DFT results

HSE06 gives an oxygen atom occupying a nitrogen lattice site in Zr2TiMo3N6 in P312, #149 (sublattice concentration 1/18) (remark: doubtful: the cells may differ in a second way, such as a distortion that only some of them made, so their differences needn't come from the stated change) a N(E) within ~0.4 eV of EF of 0.217 states/eV per atom.

r2SCAN gives a neutral Si vacancy (site 5 of 9) in WCo4NiSi9 in R3m (45-atom cell) a N(E) within ~0.4 eV of EF of 0.289 states/eV per atom.